First-principles data

formula & space group & method & calculated bandgap energy [eV] \\
\hline
Na2GeO3 & Cmc21 & HSE06 & 4.9 \\